{"formula": "gaseous WCl4(thf)", "case": "name: tetrachloro(tetrahydrofuran)tungsten", "xc": "ωB97M-V//ωB97X-D3(BJ)", "remark": "not checked against measurements", "adiabatic electron affinity [eV]": 2.00}
{"formula": "gaseous MgH(NiPr2)", "case": "name: (diisopropylamido)hydridomagnesium", "xc": "CCSD(T)//ωB97X-D3(BJ)", "remark": "not checked against measurements; the ion is at best metastable", "adiabatic electron affinity [eV]": 0.07, "first VDE of the corresponding monoanion [eV]": 0.85}
{"formula": "gaseous VCpF", "case": "name: (cyclopentadienyl)fluorovanadium", "xc": "ωB97M-V//ωB97X-D3(BJ)", "remark": "not checked against measurements; a ground state's spin is unsure; the ion is at best metastable; a dipole-bound anion wouldn't show in this basis", "adiabatic electron affinity [eV]": -0.12}
{"formula": "gaseous MgCp(vinyl)", "case": "name: (cyclopentadienyl)(vinyl)magnesium", "xc": "r²SCAN-D4//ωB97X-D3(BJ)", "remark": "not checked against measurements; the ion is at best metastable", "adiabatic electron affinity [eV]": 0.07, "first VDE of the corresponding monoanion [eV]": 0.58}
{"formula": "gaseous ScCl2(PMe3)", "case": "name: dichloro(trimethylphosphine)scandium", "xc": "ωB97M-V//ωB97X-D3(BJ)", "remark": "not checked against measurements", "adiabatic electron affinity [eV]": 0.43}
{"formula": "gaseous Nb(SH)3", "case": "name: tris(sulfanyl)niobium", "xc": "CCSD(T)//ωB97X-D3(BJ)", "remark": "not checked against measurements; the neutral has a lower form; this method's vertical and adiabatic electronic energies are in an impossible order, so at least one is poor", "adiabatic electron affinity (AEA) for forming the rearranged anion [eV]": 3.32}
{"formula": "gaseous Mo(iPrCp)2", "case": "name: bis(isopropylcyclopentadienyl)molybdenum", "xc": "ωB97M-V//ωB97X-D3(BJ)", "adiabatic electron affinity [eV]": 0.51}
{"formula": "gaseous SeMe(tBu)", "case": "name: (tert-butyl)(methyl)selenium", "xc": "ωB97M-V//ωB97X-D3(BJ)", "remark": "not checked against measurements; the ion is at best metastable", "adiabatic electron affinity (anion is a weakly bound complex of fragments) [eV]": -0.49}
{"formula": "gaseous Hf(NMe2)3(O2CH)", "case": "name: tris(dimethylamido)(formato)hafnium", "xc": "ωB97M-V//ωB97X-D3(BJ)", "remark": "not checked against measurements; the ion is at best metastable", "adiabatic electron affinity [eV]": -0.15, "first VDE of the corresponding monoanion [eV]": 1.52}